First-principles data

HSE gives Ca-Ta co-doped wurtzite GaN with 33.3% Ca and 16.7% Ta on the cation sites (zero stress, one Ga24Ca16Ta8N48 special quasirandom structure (SQS)) (remark: not checked against measurements; functionals disagree widely) a kt² of 0.2 %. DD-PBE0 on HSE06 geometries predicts that Pt on Ga's site in wurtzite GaN (P63mc) (charge 0, spin 3/2, about C3v symmetry, nucleus: Ga with 4 N at 1.95 to 1.96 Å, 5.17 Å from the atom with the most spin) (remark: the isotropic part lacks core polarization) has an isotropic hyperfine parameter a(⁶⁹Ga) of -1.90 MHz and an anisotropic part (A∥ − a_iso)/2 of the ⁶⁹Ga hyperfine interaction of 0.15 MHz. HSE06 on r²SCAN geometries gives an O atom (bonded to 1 In and 2 Ga; 3.01 Å from the defect) at interstitial H (charge -1; as a hydroxyl; nearest metals Ga at 2.2 Å, Ga at 2.3 Å, Ga at 2.6 Å, Zn at 2.7 Å and Ga at 2.8 Å) in amorphous InGaZnO4 (cooled at 270 K/ps) (remark: such values missed their lab check; a learned potential made the glass; metals trap two of the electrons, and in HSE06 such forms are almost never as stable as charge +1; includes a lasting rearrangement of the glass) a C_Q(¹⁷O) of 5.88 MHz. rev-vdW-DF2//r²SCAN+rVV10 predicts that the aminated m-HfO2(001) surface with 3.8 bridging NH2 and 3.8 bridging OH groups per nm², following uptake of 5.7 HCl molecules per nm² (1.05 nm^2 surface supercell) (remark: a rebuilt layer, which a real surface needn't reach; the starting surface has a lower form) has a vacuum level offset between the modified and unmodified surfaces (modified minus unmodified), referenced to the bulk-like region of the slab of 0.81 eV. HSE06-D3(BJ)//r²SCAN+rVV10 gives the etch step (*Si)2(*SiCl)SiCl + Br2(g) → (*Si)2SiBrCl + *SiBrCl (Br2 breaking the Si-Si dimer bond) on (2×1)-reconstructed Si(100) surface with each dimer atom capped by a single Cl (supercell cross-section 1.18 nm²) (remark: its k-points omit Γ, so the gap may be too wide) a calculated initial thin-slab band gap including surface states of 1.95 eV, an E_HOMO (slab, before reaction, vs. vacuum) of -6.55 eV and a slab LUMO energy vs. vacuum before the reaction step of -4.60 eV. harmonic transition-state theory on optB88-vdW//rev-vdW-DF2 gives the dissociation step *CH2C → *CH2 + *C on the (111) facet of Pt (remark: the same calculation in rev-vdW-DF2 missed its lab check on barriers) a 200 °C forward rate constant, log10(k/s⁻¹) of -8.4, a 300 °C forward rate constant, log10(k/s⁻¹) of -4.6, a 400 °C forward rate constant, log10(k/s⁻¹) of -2.0 and a log10 of the reverse rate coefficient in s⁻¹ per surface site at 300 °C, for unit coverages of the reacting species of 0.7. B2GP-PLYP-D3(BJ)//ωB97X-D3(BJ) gives the gas-phase dissociative electron attachment e⁻ + SeH(NHMe) → Se(NHMe) + H⁻ (remark: not checked against measurements) a thermodynamic energy threshold E_thr at 0 K of 2.14 eV. r²SCAN-D4//ωB97X-D3(BJ) predicts that dissociative electron ionisation of an isolated CFBr2 molecule into CBr2⁺, atomic fluorine and 2 outgoing electrons (remark: not checked against measurements) has a thermodynamic energy threshold E_thr at 0 K of 12.99 eV. DD-PBE0 on HSE06 geometries predicts that interstitial N in BN (F-43m) (charge +1, spin 1, about D2d symmetry) has a sum of B atomic spin populations of 0.20 electrons and a sum of N atomic spin populations of 1.80 electrons. ωB97M-V/C-PCM//B3LYP-D4 predicts that the aqueous cleavage of the Si-O bond of Si(OH)3-OSiF3 (a cluster model of SiO2) by water (3 further explicit waters, in pure water, associative path) (remark: this method missed its lab check) has a largest free energy barrier at 25 °C measured from the reactants or any preceding minimum of 81.8 kJ mol⁻¹ and a log10(k_Eyring/s⁻¹) per bond at 25 °C in pure water of -1.5. HSE06 + transition-state theory with a kT/h prefactor gives a Si dangling bond (backed by three Si) near the interface of HfO2 on Si(001) (0.7 Å into the Si from interface 2, the lower (001) face of Si against HfO2, total charge +1, reaction: Si-H → bare Si + H in a nearby bond) (remark: one path at one site in one model; the atom ends bonded to another, not bare; the products have a lower arrangement; a carrier stays in the bands, so the reacting atoms have another charge; this method missed its lab check) a base-10 logarithm of the reverse rate constant (s⁻¹) including zero-point energy at 125 °C of 6.8 and a base-10 logarithm of the reverse rate constant (s⁻¹) including zero-point energy at 400 °C of 9.5. r²SCAN+rVV10 gives a C atom (in CH3; bonded to 3 H, and to 2 Rh of the surface; one of 2 alike) of reacted SiMe3(NHSiMe3) (split into C4H13NSi2 (on Rh) and 2 × CH3 (on Rh)) on pristine Rh(111) (surface coverage 1.01 nm⁻²) (remark: other products may be lower) a shortest C–H bond length of 1.09 Å, a d_max(C–H) of 1.17 Å, a minimum adsorbate–substrate bond length d(C–Rh) of 2.14 Å, a largest C(adsorbate)–Rh(surface) bond distance of 2.26 Å and a height h above the top non-H atom of the adsorbate-free slab of 1.9 Å.